Simulation summary

Crystal & Functional & Remark & Result \\
\hline
K$_2$S(110) (Fm$\bar{3}$m)/As$_2$Se$_3$(010) (P2$_1$/c) interface & r²SCAN+rVV10 & - & work per unit area to separate the interface into two free surfaces 0.398 J/m2; minimum atom–atom distance between film and substrate 2.32 angstrom; interface dipole potential -1.61 eV \\
NaF(100) (Fm$\bar{3}$m)/HfO$_2$(111) (Fm$\bar{3}$m) interface & r²SCAN+rVV10 & - & work per unit area to separate the interface into two free surfaces 0.642 J/m2; minimum atom–atom distance between film and substrate 2.11 angstrom; interface dipole potential -2.00 eV \\
LaSe(100) (Fm$\bar{3}$m)/Nb$_3$Al$_2$C(100) (P4$_1$32) interface & r²SCAN+rVV10 & - & work per unit area to separate the interface into two free surfaces 1.83 J/m2; minimum atom–atom distance between film and substrate 2.65 angstrom; contact potential difference Φ(film) − Φ(substrate) -1.78 eV \\
MgAu(100) (Pm$\bar{3}$m)/MgSiN$_2$(100) (Pna2$_1$) interface & r²SCAN+rVV10 & this method failed a lab check: work of separation & work per unit area to separate the interface into two free surfaces 1.70 J/m2 \\
P63mc MoN(10-10) on Pm-3m Ti3AlC(100) & r²SCAN+rVV10 & - & work per unit area to separate the interface into two free surfaces 4.46 J/m2; minimum atom–atom distance between film and substrate 1.85 angstrom; contact potential difference Φ(film) − Φ(substrate) -0.203 eV \\
BaF$_2$(111) (Fm$\bar{3}$m)/HfS$_2$(0001) (P$\bar{3}$m1) interface & r²SCAN+rVV10 & - & work per unit area to separate the interface into two free surfaces 0.232 J/m2; minimum atom–atom distance between film and substrate 3.01 angstrom; interface dipole potential 0.203 eV \\
P-3m1 ZrS2(0001) on P42/nmc HfO2(101) & r²SCAN+rVV10 & - & work per unit area to separate the interface into two free surfaces 0.457 J/m2; minimum atom–atom distance between film and substrate 3.10 angstrom; interface dipole potential -0.590 eV \\
P63/mmc La(0001) on P63/mmc Hf2S(10-10), fit 2 & r²SCAN+rVV10 & - & work per unit area to separate the interface into two free surfaces 2.18 J/m2; minimum atom–atom distance between film and substrate 2.81 angstrom; contact potential difference Φ(film) − Φ(substrate) -0.900 eV \\
LiTaO$_3$(11$\bar{2}$0) (R3c)/Ba$_3$W$_2$O$_9$(11$\bar{2}$0) (R$\bar{3}$c) interface & r²SCAN+rVV10 & - & work per unit area to separate the interface into two free surfaces 0.755 J/m2; minimum atom–atom distance between film and substrate 1.97 angstrom; interface dipole potential 2.14 eV \\
CaZrO$_3$(001) (Pnma)/KNbO$_3$(010) (Amm2) interface, lattice match 2 & r²SCAN+rVV10 & - & work per unit area to separate the interface into two free surfaces 2.46 J/m2; minimum atom–atom distance between film and substrate 2.05 angstrom; interface dipole potential -0.461 eV \\
SrF$_2$(110) (Fm$\bar{3}$m)/YScO$_3$(001) (Pnma) interface & r²SCAN+rVV10 & - & work per unit area to separate the interface into two free surfaces 1.06 J/m2; minimum atom–atom distance between film and substrate 2.24 angstrom; interface dipole potential -1.88 eV \\
NaMgF$_3$(101) (Pnma)/Y$_3$TaO$_7$(010) (C222$_1$) interface & r²SCAN+rVV10 & - & work per unit area to separate the interface into two free surfaces 0.949 J/m2; minimum atom–atom distance between film and substrate 2.17 angstrom; interface dipole potential -0.581 eV \\
BaO(100) (Fm$\bar{3}$m)/HoN(100) (Fm$\bar{3}$m) interface & r²SCAN+rVV10 & - & work per unit area to separate the interface into two free surfaces 0.589 J/m2; minimum atom–atom distance between film and substrate 2.23 angstrom; interface dipole potential -1.37 eV \\
Fm-3m NaBr(100) on Imma Zn2SnO4(100) [spinel (110)], fit 3 & r²SCAN+rVV10 & - & work per unit area to separate the interface into two free surfaces 0.741 J/m2; minimum atom–atom distance between film and substrate 2.19 angstrom; interface dipole potential -0.675 eV \\
Ba$_3$SnO(100) (Pm$\bar{3}$m)/ZrB$_2$(11$\bar{2}$0) (P6/mmm) interface, lattice match 2 & r²SCAN+rVV10 & - & work per unit area to separate the interface into two free surfaces 2.17 J/m2; minimum atom–atom distance between film and substrate 2.18 angstrom; contact potential difference Φ(film) − Φ(substrate) -1.51 eV \\
In(101) (I4/mmm)/BaI$_2$(001) (Pnma) interface, lattice match 3 & r²SCAN+rVV10 & this method failed a lab check: work of separation & work per unit area to separate the interface into two free surfaces 0.342 J/m2 \\
CsN$_3$(112) (I4/mcm)/ScTaO$_4$(110) (P2/c) interface & r²SCAN+rVV10 & - & work per unit area to separate the interface into two free surfaces 0.583 J/m2; minimum atom–atom distance between film and substrate 2.19 angstrom; interface dipole potential -2.01 eV \\
TiN(100) (Fm$\bar{3}$m)/FePt(001) (P4/mmm) interface & r²SCAN+rVV10 & - & work per unit area to separate the interface into two free surfaces 2.58 J/m2; minimum atom–atom distance between film and substrate 1.94 angstrom; contact potential difference Φ(film) − Φ(substrate) -1.70 eV \\
I4/mmm CsAuCl3(001) on Pm-3m KHgF3(100) & r²SCAN+rVV10 & - & work per unit area to separate the interface into two free surfaces 0.425 J/m2; minimum atom–atom distance between film and substrate 2.51 angstrom; interface dipole potential -1.35 eV \\
LaInO$_3$(100) (Pnma)/BaSnO$_3$(110) (Pm$\bar{3}$m) interface & r²SCAN+rVV10 & - & work per unit area to separate the interface into two free surfaces 2.89 J/m2; minimum atom–atom distance between film and substrate 2.07 angstrom; interface dipole potential -0.253 eV \\
Zr(10$\bar{1}$0) (P6$_3$/mmc)/HfO$_2$(10$\bar{1}$) (P2$_1$/c) interface & r²SCAN+rVV10 & this method failed a lab check: work of separation & work per unit area to separate the interface into two free surfaces 2.80 J/m2 \\
MgI$_2$(0001) (P$\bar{3}$m1)/SrZn$_2$As$_2$(0001) (P$\bar{3}$m1) interface, lattice match 2 & r²SCAN+rVV10 & - & work per unit area to separate the interface into two free surfaces 0.238 J/m2; minimum atom–atom distance between film and substrate 3.42 angstrom; interface dipole potential -0.387 eV \\
CaS(100) (Fm$\bar{3}$m)/IrP$_3$(100) (Im$\bar{3}$) interface & r²SCAN+rVV10 & - & work per unit area to separate the interface into two free surfaces 0.620 J/m2; minimum atom–atom distance between film and substrate 2.23 angstrom; interface dipole potential -2.03 eV \\
TiGe$_2$(010) (Fddd)/BN(111)B (F$\bar{4}$3m) interface & r²SCAN+rVV10 & this method failed a lab check: work of separation & work per unit area to separate the interface into two free surfaces 2.02 J/m2 \\